HISS run on Nb₂Sc₂O₇ [C2/m, monoclinic] finished: volume = 13.5 Å³/atom
DFT-r2SCAN run on GaAlP2 [P-4m2] finished: volume = 20.4 Å³/atom
DFT-PBEsol run on CuInSn2O6 [R3] finished: volume = 12.4 Å³/atom
DFT-PBEsol run on YAuAl2 [Cmcm] finished: volume = 19.0 Å³/atom
r2SCAN+D3(BJ) run on PdTa2S4Se2 [C2/m] finished: volume = 20.2 Å³/atom
HSE03+SOC run on Ag3SO4F [P-43m] finished: volume = 14.4 Å³/atom
DFT-HSE06 run on PtMgCuSb [F-43m, cubic] finished: volume = 16.9 Å³/atom
WC run on TiGe₂O₆ [P-31m, trigonal] finished: volume = 9.8 Å³/atom
DFT-r2SCAN run on Ag₂NiY₃ [C2/m, monoclinic] finished: volume = 22.3 Å³/atom
r2SCAN+rVV10 run on Ti₃STe₅ [P3m1, trigonal] finished: volume = 26.1 Å³/atom
BEEF-vdW run on TiCoSi [P4/nmm], at 5 GPa finished: volume = 13.0 Å³/atom
MACE-MPA-0 (machine-learned potential) run on K3ScNb2O8 [P-3m1] finished: volume = 17.3 Å³/atom